{"formula": "CaZnIn4", "case": "(110)-oriented film, about 13 Å thick (on the ordered crystal's own axes), with Li for the outermost Ca", "xc": "hybrid DFT (HSE06)", "near-Fermi-level density of states (DOS, window half-width ≈ 0.2 eV) [states/eV per atom]": 0.312}